tetragonal KMg₄P₃ [P4/mmm] by PBEsol (remark: doubtful) → hole mass (harmonic mean over directions) 0.738 m_e
monoclinic Mg₂ScNbO₆ [C2/m] by r²SCAN → hole mass (harmonic mean over directions) 1.174 m_e
monoclinic Y₄SiGe₃O₁₄ [Pm] by PBEsol (remark: doubtful) → hole mass (harmonic mean over directions) 3.779 m_e
orthorhombic CsRbS₂ [Imm2] by r²SCAN (remark: doubtful) → hole mass (harmonic mean over directions) 2.623 m_e
rhombohedral Li₃WO₃F₃ [R3] by HSE06 (remark: doubtful) → hole mass (harmonic mean over directions) 3.446 m_e
rhombohedral InAl₃AsSb₃ [R3m] by r²SCAN → hole mass (harmonic mean over directions) 0.169 m_e
In3GaP3Sb [R3m] by r²SCAN → hole mass (harmonic mean over directions) 0.131 m_e
trigonal Mg₃Zn₃S₂Te₄ [P3m1] by AK13 → hole mass (harmonic mean over directions) 0.470 m_e
rhombohedral HgSc₄As₄S [R3m] by r²SCAN+D3(BJ) → hole mass (harmonic mean over directions) 2.042 m_e
cubic VRuP [F4̄3m] by TASK → hole mass (harmonic mean over directions) 0.700 m_e
monoclinic Na₃Bi₂SbTe₆ [C2/m] by r²SCAN+D3(BJ) (remark: doubtful) → hole mass (harmonic mean over directions) 0.868 m_e
orthorhombic SnSi₄C₅ [Imm2] by GFN1-xTB (tight binding) (remark: doubtful) → hole mass (harmonic mean over directions) 0.859 m_e
rhombohedral Pb₃MgS₂Se₂ [R3̄m] by TASK → hole mass (harmonic mean over directions) 0.231 m_e
monoclinic BeZn₂CdTe₄ [Pm] by PBEsol → hole mass (harmonic mean over directions) 0.235 m_e, shear modulus (Hill average) 23.38 GPa, Young's modulus (Hill average) 60.62 GPa, Poisson's ratio (Hill average) 0.296, longitudinal speed of sound in a polycrystal 3.762 km/s
RbKAg2Se2 [P4mm] by PBEsol+D3(BJ)-ATM (remark: doubtful) → hole mass (harmonic mean over directions) 0.679 m_e
hexagonal ScAuO₂ [P6₃/mmc], biaxially strained by +1% in the (0001) plane, cell otherwise fixed by AM05 → hole mass (harmonic mean over directions) 0.671 m_e
trigonal TiHfPtSe₆ [P312] by rVV10 (remark: doubtful: the gap is so narrow that the bands may be inverted) → hole mass (harmonic mean over directions) 0.313 m_e
ScCuSSe [C2/m] by r²SCAN → hole mass (harmonic mean over directions) 0.371 m_e
monoclinic MgCdZn₂Te₂Se₂ [C2] by r²SCAN → hole mass (harmonic mean over directions) 0.337 m_e, highest zone-centre vibration of the computed cell 291.6 cm⁻¹, energy of mixing from MgCdZn2Te4 and MgCdZn2Se4 in the I-42m structure 11.63 meV/atom
monoclinic BeZnCdS₂Se [P2₁] by PBEsol → hole mass (harmonic mean over directions) 0.382 m_e, shear modulus (Hill average) 31.42 GPa, Young's modulus (Hill average) 82.45 GPa, highest zone-centre vibration of the computed cell 550.5 cm⁻¹, energy of mixing from Be2CdS2Se and Zn2CdS2Se in the Cmc21 structure 2.365 meV/atom, Poisson's ratio (Hill average) 0.312
CsKZnSiTe4 [I222] by PBEsol → hole mass (harmonic mean over directions) 0.480 m_e, shear modulus (Hill average) 9.54 GPa, Young's modulus (Hill average) 24.60 GPa, highest zone-centre vibration of the computed cell 348.9 cm⁻¹, energy of mixing from Cs2ZnSiTe4 and K2ZnSiTe4 in the I-42m structure 9.749 meV/atom, Poisson's ratio (Hill average) 0.289
tetragonal Ba₄Cl₃FAt₄ [I4̄2m] by SCAN+rVV10 → hole mass (harmonic mean over directions) 0.853 m_e
Li3Ti3Ir3Sn2Si [Imm2] by LDA → hole mass (harmonic mean over directions) 0.832 m_e, energy of mixing from LiTiIrSn and LiTiIrSi in the F-43m structure 3.293 meV/atom
hexagonal LiBa₂AgP₂ [P6̄m2] by mTASK → hole mass (harmonic mean over directions) 0.208 m_e
tetragonal NaIn₃P₂S₂ [P4̄m2] by r²SCAN → hole mass (harmonic mean over directions) 0.414 m_e
monoclinic InAlS₃ [C2/m] by rVV10 (remark: doubtful) → hole mass (harmonic mean over directions) 1.581 m_e
BaRhAsO6 [P312] by HISS → hole mass (harmonic mean over directions) 1.759 m_e, largest spin moment on one atom 1.099 μB
rhombohedral Ag₈SF₆ [R3̄] by r²SCAN → hole mass (harmonic mean over directions) 1.229 m_e
orthorhombic Zn₃STe₂ [Cmc2₁] by PBEsol+D3(BJ) → hole mass (harmonic mean over directions) 0.299 m_e
rhombohedral CdIn₂SnO₆ [R3̄] by r²SCAN (remark: doubtful: two programs disagree under PBEsol) → hole mass (harmonic mean over directions) 1.689 m_e
orthorhombic KHg₂InSe₄ [I222] by LDA (remark: doubtful: it relaxed to a cell whose proportions differ from the given one's by over 8%) → hole mass (harmonic mean over directions) 0.535 m_e
orthorhombic Zn₂ScNO₂ [Cmc2₁] by r²SCAN (remark: doubtful) → hole mass (harmonic mean over directions) 1.815 m_e